DFT results

Calculations on a $\mathrm{Bi_{Sn}}$ center (site 1 of 2) in monoclinic Sn$_8$AuPd in C2 (sublattice concentration 1/24) with DFT-PBEsol yield a substitution energy of 0.23 eV.
With DFT-PBE, we obtain for a $\mathrm{Cd_{In}}$ center (site 2 of 3) in monoclinic Ga$_2$In$_3$P$_3$As$_2$ in Cm (sublattice concentration 1/9) (remark: doubtful) a substitution energy of 0.83 eV.
Calculations on a $\mathrm{Al_{Ge}}$ center in orthorhombic ordered Sn$_{0.5}$Ge$_{0.5}$O$_2$ in Cmmm (sublattice concentration 1/4) with PET-OMat-S (machine-learned potential) yield a substitution energy of -1.80 eV.
With PBE+D3(BJ), we obtain for P substituting for S in Ga4Te3S in P3m1 (1 in 4) a substitution energy of 1.24 eV.
Calculations on a $\mathrm{In_{Sn}}$ center in monoclinic SnSi$_2$O$_6$ in C2 (sublattice concentration 1/4) with DFT (r2SCAN) (remark: doubtful: it includes the strain energy of another functional's geometry) yield a substitution energy of 2.49 eV.
With DFT (r2SCAN), we obtain for a $\mathrm{P_{C}}$ center (site 2 of 3) in monoclinic SnGe$_2$C$_3$ in Cc (sublattice concentration 1/18) (remark: doubtful) a substitution energy of 1.52 eV.
Calculations on a $\mathrm{I_{Cl}}$ center (site 2 of 3) in orthorhombic AgNa$_4$Cl$_5$ in Immm (sublattice concentration 1/15) with PW91 (remark: doubtful: it includes the strain energy of another functional's geometry) yield a substitution energy of 0.88 eV.
With DFT (LDA), we obtain for Se substituting for Cl in alpha-CsCl in Pm-3m (1 in 16) (remark: doubtful: it includes the strain energy of another functional's geometry) a substitution energy of 3.95 eV.
Calculations on a $\mathrm{Ge_{Ga}}$ center in rhombohedral ordered Sc$_{0.75}$Ga$_{0.25}$N in R$\bar{3}$m (sublattice concentration 1/4) with DFT-PBE yield a substitution energy of 0.98 eV.
Calculations on a $\mathrm{Se_{P}}$ center (next to 1 Al and 3 In) in trigonal Al$_2$InP$_2$As in P3m1 (sublattice concentration 1/8) with PW91 (remark: doubtful: it includes the strain energy of another functional's geometry) yield a substitution energy of 0.49 eV.
With DFT (LDA), we obtain for a $\mathrm{Zn_{Al}}$ center in tetragonal AlLaCaO$_4$ in I4mm (sublattice concentration 1/5) (remark: doubtful: it includes the strain energy of another functional's geometry) a substitution energy of 6.58 eV.
Calculations on a $\mathrm{In_{Si}}$ center (site 5 of 5) in triclinic ordered Si$_{0.5}$Ge$_{0.5}$ in P1 (sublattice concentration 1/15) with DFT (r2SCAN) (remark: doubtful: the k-mesh, or the interpolation on it, may be too coarse) yield a substitution energy of 0.72 eV.
Calculations on a $\mathrm{As_{Te}}$ center (site 5 of 7) in trigonal Mo$_3$WSeTe$_7$ in P3m1 (sublattice concentration 1/28) with DFT-PBE (remark: doubtful: it includes the strain energy of another functional's geometry) yield a substitution energy of 0.55 eV.
Calculations on a $\mathrm{In_{Ge}}$ center in tetragonal MgGePb$_2$N$_4$ in I$\bar{4}$ (sublattice concentration 1/4) with DFT-PBEsol yield a substitution energy of 0.84 eV.
Calculations on a $\mathrm{In_{Ca}}$ center in tetragonal CaPd$_5$Se in P4/mmm (sublattice concentration 1/4) with DFT-PBE (remark: doubtful: it includes the strain energy of another functional's geometry) yield a substitution energy of 0.45 eV.
Calculations on a $\mathrm{In_{Ca}}$ center in tetragonal MnCaF$_4$ in I4/mcm (sublattice concentration 1/4) with revPBE (remark: doubtful: it includes the strain energy of another functional's geometry) yield a substitution energy of 6.24 eV.
With DFT (LDA), we obtain for Cr substituting for Nb in SnNbS4 in P3m1 (1 in 4) (remark: doubtful: it includes the strain energy of another functional's geometry) a substitution energy of 1.82 eV.
Calculations on a $\mathrm{Nb_{Ti}}$ center in Ti$_2$CSn MAX phase ((0001) biaxial strain ε$_∥$ = +1.6% (ordered-cell indexing), 1 of 16 sublattice sites) with optB88-vdW (remark: doubtful: it includes the strain energy of another functional's geometry) yield a substitution energy of 0.62 eV.
Calculations on a $\mathrm{S_{Se}}$ center in cubic PdSbSe in P2$_1$3 (sublattice concentration 1/8) with PET-OMAD-S (machine-learned potential) yield a substitution energy of 0.01 eV.
Calculations on Se substituting for F in L-SbOF in Pnma (1 in 8) with PBE+D3(BJ) yield a substitution energy of 4.59 eV.
Calculations on a $\mathrm{Cd_{In}}$ center in cubic ordered Al$_{0.75}$In$_{0.25}$N in P$\bar{4}$3m (sublattice concentration 1/4) with revTPSS (remark: doubtful: it includes the strain energy of another functional's geometry) yield a substitution energy of 2.47 eV.
With PET-OMAD-S (machine-learned potential), we obtain for Ge substituting for As in Cu4SbAs in P4mm (1 in 4) a substitution energy of -0.02 eV.
With DFT (LDA), we obtain for Bi substituting for Sn (site 2 of 2) in PbSn2O3 in P21/m (1 in 8) (remark: doubtful: it includes the strain energy of another functional's geometry) a substitution energy of 1.30 eV.
With DFT-PBEsol, we obtain for a $\mathrm{Zn_{Mg}}$ center in spinel Rh$_2$MgO$_4$ in Fd$\bar{3}$m (sublattice concentration 1/4) a substitution energy of 2.38 eV.